Calculations on UCo3B2 (P6/mmm) with r2SCAN yield an average interband dielectric loss factor ε″ over the 800–2500 nm band of 40.